We ran PBEsol on trigonal ordered Ge0.2Si0.8C (space group P3m1) and found that its directionally averaged hole effective mass (harmonic mean) is 0.566 m_0. When orthorhombic InB7N8 (space group Cmm2) is calculated with rev-vdW-DF2 (remark: doubtful), the directionally averaged hole effective mass (harmonic mean) is 0.699 m_0. We ran r2SCAN+rVV10 on layered perovskite potassium tetrafluoromanganate(II) (remark: doubtful) and found that its directionally averaged hole effective mass (harmonic mean) is 7.854 m_0. When rhombohedral TiSiC2 (space group R3m) is calculated with RPBE, the directionally averaged hole effective mass (harmonic mean) is 1.443 m_0. We ran r2SCAN+rVV10 on tetragonal ordered Ge0.25Sn0.75O (space group P4mm) (remark: doubtful) and found that its directionally averaged hole effective mass (harmonic mean) is 1.957 m_0. We ran LDA on trigonal Al3As2Sb (space group P3m1) and found that its directionally averaged hole effective mass (harmonic mean) is 0.213 m_0. When trigonal ordered Mg0.25Cd0.25Zn0.5S (space group P3m1) is calculated with r²SCAN, the directionally averaged hole effective mass (harmonic mean) is 0.578 m_0. When orthorhombic La2ScAl3O9 (space group Cmmm) is calculated with LAK, the directionally averaged hole effective mass (harmonic mean) is 0.865 m_0. When tetragonal GeHfO3 (space group I4/m) (at 0.5 GPa) is calculated with PBE (remark: doubtful), the directionally averaged hole effective mass (harmonic mean) is 1.566 m_0. We ran WC on WMoTe4 (space group P-6m2) (+3% biaxial strain in the (0001) plane) and found that its directionally averaged hole effective mass (harmonic mean) is 1.075 m_0. We ran PBEsol on LuAgS2 (space group I41/amd) (+1.6% biaxial strain in the (100) plane) and found that its directionally averaged hole effective mass (harmonic mean) is 0.526 m_0, its E_strained − E_unstrained is -0.763 meV atom⁻¹ and its mean in-plane stress (negative in compression) is 1.330 GPa. When M'-yttrium tantalate (-0.8% uniaxial strain along [100]) is calculated with PBE, the directionally averaged hole effective mass (harmonic mean) is 2.101 m_0, the E_strained − E_unstrained is 0.568 meV atom⁻¹ and the uniaxial normal stress (compression negative) is -1.773 GPa. We ran PBE on tetragonal Hf2SeSCl4 (space group P4/mmm) (remark: doubtful) and found that its directionally averaged hole effective mass (harmonic mean) is 0.378 m_0. When monoclinic MgV2O6 (magnesium metavanadate) (space group C2/m) is calculated with PBE, the directionally averaged hole effective mass (harmonic mean) is 3.182 m_0. When monoclinic GeHf3O8 (space group C2) (+3.38% shear strain between [001] and [010]) is calculated with r2SCAN+rVV10 (remark: doubtful), the directionally averaged hole effective mass (harmonic mean) is 2.062 m_0. When a sheet of ordered GeS0.5Se0.5 (-2% biaxial strain in its plane) is calculated with PBE, the directionally averaged hole effective mass (harmonic mean) is 0.115 m_0. We ran r2SCAN+rVV10 on orthorhombic ordered W0.25Mo0.75S2 (space group Pmm2) and found that its directionally averaged hole effective mass (harmonic mean) is 0.728 m_0. When zinc aluminate spinel (space group Fd-3m) (-3% biaxial strain in the (001) plane) is calculated with revPBE, the directionally averaged hole effective mass (harmonic mean) is 1.157 m_0, the E_strained − E_unstrained is 14.48 meV atom⁻¹ and the mean in-plane stress (negative in compression) is -7.959 GPa. When hexagonal K5TeCl3 (space group P-62m) is calculated with LDA (remark: doubtful), the directionally averaged hole effective mass (harmonic mean) is 0.773 m_0. When rhombohedral MgInAlO4 (space group R3m) (at 4.5 GPa) is calculated with PBEsol, the directionally averaged hole effective mass (harmonic mean) is 2.442 m_0. We ran r²SCAN on rock-salt BaSe (space group Fm-3m) (at 1.5 GPa) and found that its directionally averaged hole effective mass (harmonic mean) is 0.492 m_0. When orthorhombic ordered PbZr0.5Hf0.5O3 (space group Pmm2) is calculated with PBEsol (remark: doubtful), the directionally averaged hole effective mass (harmonic mean) is 0.559 m_0. We ran PBEsol on AgLi3Se2 (space group R-3m) (remark: doubtful) and found that its directionally averaged hole effective mass (harmonic mean) is 0.549 m_0. We ran PBEsol on tetragonal ordered Sc0.5Al0.5BN2 (space group P-42m) and found that its directionally averaged hole effective mass (harmonic mean) is 1.502 m_0. We ran PBEsol on cotunnite (PbCl2) (space group Pnma) (+4.5% biaxial strain in the (001) plane) (remark: doubtful) and found that its directionally averaged hole effective mass (harmonic mean) is 3.656 m_0. When orthorhombic ordered W0.25Mo0.75Te2 (space group Pmm2) (+1.6% biaxial strain in the (010) plane, other dimensions held) is calculated with rev-vdW-DF2, the directionally averaged hole effective mass (harmonic mean) is 1.345 m_0, the E_strained − E_unstrained is 5.940 meV atom⁻¹ and the mean in-plane stress (negative in compression) is 2.359 GPa. When SnSi5Ge6 (space group Pm) (+0.8% uniaxial strain along [100]) is calculated with r²SCAN, the directionally averaged hole effective mass (harmonic mean) is 0.140 m_0, the E_strained − E_unstrained is 0.614 meV atom⁻¹ and the uniaxial normal stress (compression negative) is 1.162 GPa. When tetragonal YNbO4 (yttrium niobate) (space group P-4m2) is calculated with mBJ, the directionally averaged hole effective mass (harmonic mean) is 1.570 m_0. We ran PBE on orthorhombic Li2Cu2NCl (space group Immm) (+1.5% biaxial strain in the (010) plane, other dimensions held) (remark: doubtful) and found that its directionally averaged hole effective mass (harmonic mean) is 1.410 m_0. When tetragonal Pb2SiO4 (lead orthosilicate) (space group I4/mmm) is calculated with RPBE, the directionally averaged hole effective mass (harmonic mean) is 0.886 m_0. We ran r²SCAN on WMo3S3Se5 (space group P3m1) (+1.5% shear strain between [0001] and [1-100]) and found that its directionally averaged hole effective mass (harmonic mean) is 1.048 m_0. When hexagonal La4MgOS6 (space group P6_3mc) is calculated with r²SCAN, the directionally averaged hole effective mass (harmonic mean) is 0.886 m_0.